Computed values

optB88-vdW//rev-vdW-DF2 gives Al(CH2CHCH2)(CH3)2 on the Al/Ir-terminated (110) surface of IrAl (remark: the same calculation in rev-vdW-DF2 missed its lab check on binding energies; some starts fell apart, so it may be short-lived) a harmonic-oscillator adsorption free energy at 10 Pa, 200 °C of -1.07 eV, a harmonic-oscillator adsorption free energy at 10 Pa, 300 °C of -0.75 eV and a harmonic-oscillator adsorption free energy at 10 Pa, 400 °C of -0.43 eV.
DFT-r2SCAN predicts that the 24 Zn atoms in amorphous InGaZnO4 of low density (4.75 g/cm³) (defect-free, quenched sample 2) (remark: not checked against measurements; a learned potential made the glass) has a std dev of initial-state ΔBE(Zn 1s) over atomic sites of 0.39 eV, a minimum initial-state Zn 1s binding energy shift relative to the mean of -0.67 eV and a maximum initial-state Zn 1s CLS (site BE minus the atoms' mean BE) of 0.91 eV.
r2SCAN on HSE06 geometries gives a complex of a Ge-for-Si substitution and a Ge-for-Si substitution (Ge(Si)–Ge(Si)) in quartz (silica) [P3221] (charge -1, spin 1/2, about C1 symmetry, nucleus: O with 1 Si at 1.58 Å and 1 Ge at 1.80 Å, 1.8 Å from the atom with the most spin) (remark: this charge is never the stable one; in a test radical the isotropic part was over 25% off the all-electron value) a ¹⁷O Fermi contact term of -50.8 MHz and an axial component of the ¹⁷O hyperfine tensor, (A∥ − A_iso)/2 of -3.05 MHz.
a collision-limit estimate on PBE0-D3(BJ) gives the gas-phase reaction Ni(iPr-fmd)2 → Ni(iPr-fmd) + iPr-fmd (iPr-fmd: N,N'-diisopropylformamidinato) (remark: not checked against measurements; a ground state's spin is unsure) an upper limit of log10 k∞ (k∞ in s⁻¹) at 200 °C of -14.3, an upper limit of log10 k∞ (k∞ in s⁻¹) at 300 °C of -7.9 and an upper limit of log10 k∞ (k∞ in s⁻¹) at 400 °C of -3.5.
HSE06 on r2SCAN+rVV10 geometries gives monoclinic (P21/c) HfO2 (clamped to the polar phase's (101) plane at +2% biaxial strain, in its own lowest orientation) (remark: not checked against measurements) a HOMO energy relative to the polar Pca2_1 film, anion-aligned of -0.16 eV and an E_CBM − E_CBM(polar Pca21 film), aligned at the anions of -0.19 eV.
r2SCAN+rVV10 predicts that charge-compensated Er-doped tetragonal ZrO2 (P42/nmc) with Er on 6.25% of cation sites and vacancies on 1.56% of O sites (coherent with the (111) plane of the polar phase at 0% biaxial strain, in its own most stable orientation, one SQS supercell (Zr30Er2O63)) has a cell volume normalized per cation site of 33.78 Å^3 and an average biaxial film stress σf (compressive negative) of 0.6 GPa.
rev-vdW-DF2//r2SCAN+rVV10 gives the reaction MoO2Cl2 → MoOCl2* + O* (dissociative adsorption) on pristine Ru(0001) surface (1.01 nm² simulation cell) (remark: r2SCAN+rVV10 missed its lab check on barriers; a higher saddle may lie on the way; other bonds change too; the saddle covers only a later part of the step; the saddle may be that of another motion) a reverse reaction barrier of 0.60 eV.
optB88-vdW//rev-vdW-DF2 predicts that an overlayer of atomic bromine on the Sc/Si-terminated (010) surface of ScSi (lattice parameters c < a < b) (periodic surface cell of 1.16 square nanometres) (remark: not checked against measurements; the program warned about an electronic state) has an average formation energy per adsorbate with respect to Br2 gas, 0.9 adsorbates/nm² of -3.20 eV, an average formation energy per adsorbate with respect to Br2 gas, 2.6 adsorbates/nm² of -3.14 eV, an average formation energy per adsorbate with respect to Br2 gas, 3.4 adsorbates/nm² of -3.13 eV, an average formation energy per adsorbate with respect to Br2 gas, 5.2 adsorbates/nm² of -2.98 eV, an average formation energy per adsorbate with respect to Br2 gas, 6.0 adsorbates/nm² of -2.90 eV and an average formation energy per adsorbate with respect to Br2 gas, 6.9 adsorbates/nm² of -2.84 eV.
optB88-vdW//rev-vdW-DF2 predicts that the reaction SiC* → C* + Si* on Rh(211) (remark: the same calculation in rev-vdW-DF2 missed its lab check) has an Ea from the adsorbed reactant of 0.44 eV.
r2SCAN with HSE06 band edges gives an As-for-O substitution (As(O)) in YAG (YAG) [Ia-3d] (remark: the host's gap may be too narrow; this method missed its lab check) a (+1/0) CTL above the VBM of 3.57 eV, a (+1/0) CTL below the CBM of 2.68 eV, a (0/-1) CTL above the VBM of 4.04 eV and a (0/-1) CTL below the CBM of 2.22 eV.
r2SCAN with HSE06 band edges + a hydrogenic model with r2SCAN's band mass gives Al at an interstitial site (Al(i)) in beta-molybdenum disilicide (remark: an unsure finite-size correction; a lower state may be missing; the guest may have taken a host atom's site; this method missed its lab check) a (+1/0) CTL above the VBM of 0.54 eV and a (+1/0) CTL below the CBM of 0.00 eV.
ωB97X-D3(BJ) predicts that gaseous BH3(py)⁺ (doublet, cation of: trihydrido(pyridine)boron) has a ZPE correction of 3.283 eV.
harmonic transition-state theory on RPBE//rev-vdW-DF2 predicts that the surface reaction CH3C(CH2)O_ads → CH3C(CH)O_ads + H_ads on TiN(100), N/Ti termination has a 200 °C forward rate constant, log10(k/s⁻¹) of 0.1, a 300 °C forward rate constant, log10(k/s⁻¹) of 2.3, a 400 °C forward rate constant, log10(k/s⁻¹) of 3.8 and a log10 of the backward rate constant in site⁻¹ s⁻¹ at 300 °C and unit coverages of 8.9.
B2GP-PLYP-D3(BJ)//ωB97X-D3(BJ) predicts that gaseous CH2OMe (name: methoxymethyl radical) has an adiabatic ionization potential of 6.94 eV.
LAK on r2SCAN geometries gives diamond-structure Ge (Fd-3m) in which P replaces 1.56% of the atoms (N_P = 6.8×10²⁰ cm⁻³) (neutral dopants arranged periodically, fixed undoped r2SCAN cell, without spin-orbit interaction, Ec evaluated at L) (remark: the same calculation in HSE06 missed its lab check) a calculated dopant-induced band-gap change ΔEg between host-derived band edges of -0.031 eV.
RPBE//rev-vdW-DF2 gives Al(Me-amd)I2 adsorbed on Al-terminated θ-CuAl2(001) (Me-amd: N,N'-dimethylacetamidinate) (remark: the same calculation in rev-vdW-DF2 missed its lab check) a surface binding energy of the adsorbate, Eb (negative if bound) of -0.05 eV and a reaction energy of formation from solid aluminum and the gases CH4, NH3, HI and H2 of 2.17 eV.
DFT-r2SCAN predicts that Cl adatom on bcc Mo(110), one per surface cell (surface unit cell of area 112 Å²) has an average Mo–Cl bond length between deposited atoms and the substrate of 2.55 Å.
rev-vdW-DF2 gives Fe_5 on single-layer WSe2 (most stable structure located, not reacted with the substrate) (remark: the same calculation in r2SCAN+rVV10 missed its lab check; rests on an intact structure that is metastable against reacting with the surface) a fragmentation energy into adsorbed clusters of 3 and 2 atoms of 2.80 eV.
ωB97M-V/SMD//B3LYP-D4 gives the aqueous cleavage of the Si-O bond of Si(CH3)2-O in the ring Si(CH3)2O(SiH2O)2 (a cluster model of a low-k organosilicate) by acid hydrolysis with H3O⁺ (explicit solvation by 3 extra waters, 1 molar etchant, direct channel, not via an adduct) (remark: this method missed its lab check; the change with temperature is unreliable; probably too high, as the hydronium must stay beside the bond) a ΔG‡ at 80 °C (maximum rise in G from the reactants or any prior minimum) of 111.1 kJ mol⁻¹, a log10 of the per-bond transition state theory rate in s⁻¹ at 80 °C in 1 M etchant of -3.6, a ΔG‡ at 160 °C (maximum rise in G from the reactants or any prior minimum) of 126.4 kJ mol⁻¹ and a log10 of the per-bond transition state theory rate in s⁻¹ at 160 °C in 1 M etchant of -2.3.
transition-state theory on r2SCAN-D4//PBE0-D3(BJ) gives the gas-phase reaction MoHCl3 → MoCl2 + HCl (remark: not checked against measurements; the products need a change of spin) a log10(k∞/s⁻¹) at 200 °C of -14.6, a log10(k∞/s⁻¹) at 300 °C of -9.5 and a log10(k∞/s⁻¹) at 400 °C of -5.9.
transition-state theory on rev-vdW-DF2//r2SCAN+rVV10 (no better than guessing on published processes) gives the initial uptake of HfCl4 after the inhibitor aniline (100 Pa; a full layer wherever it stays) on model native CuO_x surface (Cu2O(100), 5.6 bridge-bonded OH per nm²) relative to an amorphous SiO2 surface (4.1 OH per nm²) (precursor partial pressure 10 Pa) (remark: this method missed its lab check on sticking probabilities; first steps on ideal surfaces, not a film's selectivity; one patch of a glass that a learned potential made; the limits are for a further step that takes 1 s or no time; the slab has a lower form; this approach missed its lab check on selectivity) a lower limit of the base-10 logarithm of the rate of uptake on oxidised Cu relative to that on SiO2 at 150 °C of -23.4, a lower limit of the base-10 logarithm of the rate of uptake on oxidised Cu relative to that on SiO2 at 250 °C of -19.3, a lower limit of the base-10 logarithm of the rate of uptake on oxidised Cu relative to that on SiO2 at 350 °C of -16.2, an upper limit of the base-10 logarithm of the uptake rate on oxidised copper relative to SiO2 at 150 °C of -20.4, an upper limit of the base-10 logarithm of the uptake rate on oxidised copper relative to SiO2 at 250 °C of -16.8 and an upper limit of the base-10 logarithm of the uptake rate on oxidised copper relative to SiO2 at 350 °C of -14.1.
r2SCAN+rVV10 predicts that the etch step *GaCl2 + *N + HF(g) + H2O(g) → *GaCl2-F + *N-H + H2O(g) (HF splitting its H-F bond over GaCl2 and N, with H2O as the proton's relay) on GaN(0001), with three Cl for every four top Ga atoms (in-plane supercell area: 1.05 nm2) (remark: other bonds change too; the polar slab has an unscreened field; the saddle covers only a later part of the step) has a ZPE correction to the activation energy from the adsorbed state of -0.11 eV and a ΔZPE‡ (separated reactants → TS) of 0.06 eV.
RPBE//rev-vdW-DF2 gives the reaction Mo((CH3)3CN)2(N(CH3)2)(NH2)* + H* → Mo((CH3)3CN)2(NH2)* + HN(CH3)2* on Mo/N-terminated β-Mo2N(001) (remark: the program warned about an electronic state; the saddle is only one stage's, and another may be higher; DFT didn't follow the whole path) a barrier height from the separately adsorbed reactants of 1.56 eV.
DFT-HSE06 gives Mg on Si's site next to a vacancy of N in beta-Si3N4 [P63/m] (on the N site with 3 Si neighbours at a mean 1.73 Å, net spin 0 μB at charge -1 and 1 μB at charge -2) a (-1/-2) CTL above the VBM of 4.33 eV and a (-1/-2) CTL below the CBM of 1.43 eV.